First-principles data

At the HSE06 hybrid DFT level, CsRbH2Br3Cl in C2 shows a Debye temperature from elastic constants of 123.9 K.

According to MS-PBEl, a two-dimensional (2D) nanosheet of PtSn3S8 in P2/m (N = 2 layers) has an EA of 4.51 eV.

At the r2SCAN meta-GGA level, Al substituting for Zn (site 5 of 6) in Zn6MgTe7 in R3m (site fraction 1/18) (remark: doubtful) shows an energy of substitution of 1.39 eV.

According to DFT (PBEsol), Ca substituting for Ba (site 2 of 2) in six-layer hexagonal barium ruthenate (site fraction 1/6) has an energy of substitution of 0.68 eV.

At the DFT (PBEsol) level, a slab cut parallel to the (0001) plane of Co2Se3 (cobalt sesquiselenide) (thickness ≈ 10 Å, Fe substituted for the outermost Co) (remark: doubtful: the cells may differ in a second way, such as a distortion that only some of them made, so their differences needn't come from the stated change) shows an electron work function of 5.10 eV.

According to HSE06 hybrid DFT, Cd2Zn3MgS4Se2 in P1 has a formation energy per atom of -0.96 eV/atom.

According to HSE06 hybrid DFT, GaSn7Si6Ge10 in P1 (close pair) (remark: doubtful: it includes the strain energy of another functional's geometry) has a pair association energy (negative favors association) of 0.248 eV.

According to DFT-LDA, Al substituting for Ga in GaRhMg2 in P63/mmc (site fraction 1/8) has a density of states within about 0.4 eV of the Fermi energy of 0.517 states/eV per atom.

According to HSE06 hybrid DFT, GaNiCoHf (110) in F-43m (6.3 Å thick) has a calculated electronic band gap of 0.00 eV.

According to HSE06 hybrid DFT, K substituting for Ba in Ba2Au4Sn3Sb in C222 (1 in 6) has an energy of substitution of 1.83 eV.

According to optB88-vdW, a neutral missing In atom (site 3 of 5) in In7CuLa2 in P4mm (cell size N_atoms = 30) has a density of states within about 0.4 eV of the Fermi energy of 0.433 states/eV per atom.

At the HSE06 hybrid DFT level, neutral interstitial C in BiZnBaSb in C2/m (32-atom cell, chemical potentials of the pure elements) (remark: doubtful: it includes the strain energy of another functional's geometry) shows a formation energy E_f of 4.73 eV.